Computed values

crystal & space group & functional & cohesive energy [eV/atom] & experiment \\
\hline
wurtzite GaP & P63mc & AFQMC & 3.759 & GaP (F-43m): cohesive energy 711 kJ/mol \\
3C-SiC & F-43m & AFQMC & 6.468 & cohesive energy 1185 kJ/mol (zinc blende) \\
zinc-blende ZnS & F-43m & AFQMC & 3.210 & cohesive energy 609 kJ/mol (zinc blende) \\